First-principles data

When the gas-phase ligand-exchange reaction MoOF₄ + BCl₃ → MoOClF₃ + BCl₂F is calculated with ωB97X-D3(BJ), the r(Mo–F) of the reacting bond in the first reactant is 1.84 angstrom, the BO_Mayer(Mo–F) of the reacting bond in reactant 1 is 0.90, the q_Hirshfeld(Mo) in the first reactant is 1.13 e, the bond distance d(B–Cl) (reactant 2, reacting bond) is 1.74 angstrom, the Mayer bond order of the second reactant's reacting boron–chlorine bond is 1.33 and the Hirshfeld charge on B in the second reactant is 0.16 e.

When the reactant complex (RC) of the silylation MoF₅(g) + SiH₂Cl₂(g) → Mo(SiHCl₂)F₄(g) + HF(g) (multiplicity: doublet) is calculated with ωB97X-D3(BJ), the Mo–F separation for the bond that undergoes scission in the reaction is 1.90 angstrom, the bond order (Mayer) of the Mo–F bond broken on going from reactants to products is 0.78, the H–Si separation for the bond that undergoes scission in the reaction is 1.47 angstrom, the bond order (Mayer) of the H–Si bond broken on going from reactants to products is 0.95, the molybdenum–silicon distance for the bond that the reaction forms is 3.61 angstrom and the Mayer bond order of the Mo–Si bond formed in the reaction is 0.00.